DFT-r2SCAN predicts that Hf2ZrIr6Pt3 (C2/m) has a shortest distance from Zr to its first shell of neighbours of 2.793 Å and a longest distance from Zr to its first shell of neighbours of 2.825 Å. HSE06+D3 gives ZrHfS4 (P2/m) a shortest distance from Zr to its first shell of neighbours of 2.553 Å and a longest distance from Zr to its first shell of neighbours of 2.557 Å. DFT-r2SCAN gives Zr2Cu (C2/m) a shortest distance from Zr to its first shell of neighbours of 2.687 Å and a longest distance from Zr to its first shell of neighbours of 3.317 Å. DFT-r2SCAN predicts that LaZrCo2Si2 (P-3m1) (-2% biaxial strain in the (0001) plane) (remark: doubtful: two programs disagree under PBEsol) has a shortest distance from Zr to its first shell of neighbours of 2.630 Å. HSE06+D3 gives ZrTeS4 (P2/m) a shortest distance from Zr to its first shell of neighbours of 2.565 Å and a longest distance from Zr to its first shell of neighbours of 2.571 Å. rVV10 gives TiZrSe4 (P2/m) a shortest distance from Zr to its first shell of neighbours of 2.702 Å and a longest distance from Zr to its first shell of neighbours of 2.704 Å.